compound; case; theory; shortest bond from adsorbate P to surface Co [Å]
PH3/CoSi2(111) adsorption system, bare substrate with Si-Co-Si trilayer termination; coverage 0.91 per nm², intact; vdW-DF2; 2.23